{"compound": "amorphous Si3N4 with 4.3 NH2 and 4.3 NH per nm²", "system": "octylphosphonic acid adsorbed, 2.33 nm² cell", "method": "r2SCAN+rVV10", "remark": "one patch of a glass that a learned potential made; the slab has a lower form", "shortest hydrogen–nitrogen distance, from the molecule to the surface [Å]": 1.41, "shortest oxygen–hydrogen distance, from the molecule to the surface [Å]": 1.77, "maximum O-H bond elongation upon adsorption [%]": 15, "net Bader charge of the adsorbed molecule [e]": -0.19}